Calculated properties

adsorbate-free monoclinic ZrO₂(1̄11) surface, ordered monolayer of the phosphonic acid C6H6F9O3P (R-PO(OH)2 → RPO3H* + H*, R = 1H,1H,2H,2H-perfluorohexyl, H* on a surface anion), 3.38 molecules/nm², 3 per cell
functional: r2SCAN+rVV10 on rev-vdW-DF2 geometries
remark: not checked against measurements
SAM formation energy per molecule vs the unfunctionalized surface and gas-phase precursor (negative if exothermic): -3.80 eV